{"formula": "strontium zinc nitride (SrZn₂N₂)", "sg": "P3̄m1, no. 164", "case": "(112̄0) surface, slab thickness = 7.1 Å", "xc": "LDA", "electron affinity [eV]": 3.40}
{"formula": "TiMoS₂Se₂", "sg": "P3m1, no. 156", "xc": "r²SCAN", "remark": "doubtful", "density of states within about 0.4 eV of the Fermi level [states/eV per atom]": 0.190}
{"formula": "aluminum nitride (AlN)", "sg": "Fm3̄m, no. 225", "case": "(0 0 1) surface, slab thickness = 10.1 Å", "xc": "r²SCAN", "electron affinity [eV]": 1.05, "experimental value": "AlN (phase not stated): electron affinity = 1.9 eV (clean surface, approximate)"}
{"formula": "zirconium niobium oxide (ZrNbO₄)", "sg": "P4̄m2, no. 115", "case": "Zr-site Hf (HfZr), 1/4 substitution", "xc": "PET-OMat-S (machine-learned potential)", "substitution energy [eV]": -0.25}